Within LDA, NiZr<sub>4</sub>Ge (#97) is found to have a density of states within about 0.2 eV of the Fermi energy of 1.172 states/eV per atom.
Within LDA, AlIn<sub>5</sub>N<sub>5</sub>As (#1) is found to have a density of states within about 0.4 eV of the Fermi energy of 0.070 states/eV per atom.
Vac<sub>Sn</sub> (q = 0) in Sn<sub>2</sub>AlPt<sub>9</sub> (#123) (relative to the pure elements, supercell of 24 atoms) was studied in HSE06 (remark: doubtful: it includes the strain energy of another functional's geometry), where its ΔE<sub>f</sub> equals 3.5 eV.
Ba2BiSbO6 (C2/m) was studied in rSCAN (remark: doubtful: it includes the strain energy of another functional's geometry), where its E<sub>mix</sub> (ref. BaBiO<sub>3</sub> and BaSbO<sub>3</sub>, both C2/m) equals -141.6 meV per atom.
Within PBEsol, Hf<sub>Y</sub> in Ag<sub>6</sub>YMg (#12) (substitution level 1/4) is found to have a ΔE<sub>sub</sub> of 0.8 eV.
GaAg<sub>2</sub>Ca<sub>4</sub> (10-11) (#166) (8.8 Å thick film) was studied in r2SCAN+D3(BJ), where its surface formation energy equals 0.8 J m-2.
A (100) film of NiHfAs2 (about 10 Å thick (on the ordered crystal's own axes), with Bi for the outermost As) was studied in PBEsol, where its work function φ equals 3.9 eV.
Vac<sub>Os</sub> (q = 0) in OsSr<sub>2</sub>H<sub>6</sub> (#225) (periodic cell with 72 atoms) was studied in r2SCAN+D3(BJ), where its M<sub>tot</sub> per cell equals 2 μB and its highest spin moment of any atom equals 0.153 μB.